orthorhombic Bi2Fr9Sb (space group Immm)
functional: OFR2
DOS within ~0.4 eV of E_F: 0.671 states/eV per atom

rhombohedral Au2Ca4Ge (space group R-3m)
functional: MACE-MPA-0 (machine-learned potential)
enthalpy of formation: -0.67 eV per atom

tetragonal CoSc2Si2 (1 0 0) surface (space group P4/mbm), 15.2 Å thin film
functional: PBEsol
DOS within ~0.2 eV of E_F: 0.756 states/eV per atom

orthorhombic CuZrGe (space group Pnma), Zr-site Hf (HfZr), 1 in every 8 substituted
functional: HSE06
DOS within ~0.4 eV of E_F: 0.323 states/eV per atom

monoclinic AlIn3N3P (space group Cm)
functional: HSEsol
calculated direct gap E_g,dir: 1.005 eV

monoclinic Pd2US4 (space group C2/c)
functional: HSE06
remark: doubtful
calculated largest spacing between adjacent energy levels near the Fermi level: 1.538 eV

monoclinic BiScO3 (0 0 1) surface (space group P21/c), 7.5 Å thin film
functional: r2SCAN+rVV10
calculated band gap E_g: 3.61 eV

orthorhombic ZnCu2Pt6 (space group Fmmm)
functional: r2SCAN
enthalpy of formation: -0.23 eV per atom

K2OsRuO6 (space group R-3m)
functional: PET-OMat-S (machine-learned potential)
polycrystalline shear modulus in the Voigt-Reuss-Hill approximation: 85.11 GPa
polycrystalline Young's modulus (Hill): 215.5 GPa
single-crystal elastic constant C11: 266.8 GPa
single-crystal elastic constant C12: 95.69 GPa
single-crystal elastic constant C13: 98.68 GPa
single-crystal elastic constant C33: 261.9 GPa

rhombohedral AgCa2NaBr6 (space group R3), Ca-site In (InCa) (site 1 of 2), 1 in every 6 substituted
functional: PBEsol
total spin magnetic moment of the cell: 1 Bohr magnetons
largest on-site spin moment: 0.339 Bohr magnetons

tetragonal PtCaBa (1 0 0) surface (space group P4/nmm), 11.8 Å thin film
functional: r2SCAN+SOC
DOS within ~0.2 eV of E_F: 0.525 states/eV per atom

monoclinic Sn3HgSbAs (0 0 1) surface (space group P21/m), 8.9 Å thin film
functional: r2SCAN+SOC
DOS within ~0.2 eV of E_F: 0.485 states/eV per atom

cubic BeMg3C2 (space group Pn-3m)
functional: r2SCAN
remark: doubtful
hole effective mass (harmonic mean over directions): 0.375 mₑ

RuCo2Cu (space group P4/mmm), neutral Ru vacancy, 32-atom cell, from the pure elements
functional: r2SCAN
formation energy E_f: 1.97 eV

monoclinic W5V2 (0 0 1) surface (space group C2/m), 6.9 Å thin film
functional: HSE06
calculated band gap E_g: 0.00 eV

monoclinic Ge8S3SeTe4 (space group Cm)
functional: HSE06
enthalpy of formation: -0.09 eV per atom

CdHg4SSe4 (space group Imm2), (100) surface, 8.6 Å film
functional: SevenNet-l3i5 (machine-learned potential)
surface energy per unit area: 0.15 J m⁻²

monoclinic SnMgPAs (space group Cc)
functional: SevenNet-0+D3(BJ) (machine-learned potential)
K_0: 57 GPa

trigonal AlSrSi2 (space group P-3m1), neutral vacancy on the Al sublattice (VAl), relative to the pure elements, supercell of 32 atoms
functional: r2SCAN+SOC
formation energy E_f: 2.58 eV

monoclinic Zr8C3N2 (1 1 0) surface (space group C2/m), 11.1 Å thin film
functional: LDA
WF: 2.59 eV

Ir2CoZn, (110) film, about 8 Å thick, with Ru for the outermost Co
functional: r2SCAN
calculated band gap E_g: 0.00 eV

BaCdOS (space group P63mc), (11-20) surface, 8.3 Å film
functional: HISS
calculated direct gap E_g,dir: 3.678 eV

triclinic CuAg2AsO4 (space group P1), Ag-site Au (AuAg) (8-fold site), 1 in every 10 substituted
functional: r2SCAN
substitution energy E_sub: 1.17 eV

monoclinic Ag2TeO3 (0 0 1) surface (space group P21/c), 10.8 Å thin film
functional: HSE12s
calculated direct gap E_g,dir: 3.584 eV